First-principles data

r²SCAN+rVV10 predicts that KTlTe3 (space group Imm2, No. 44) (gap: own, wavelength: 2000, thickness: 500) has a birefringence at 2000 nm of 2.163.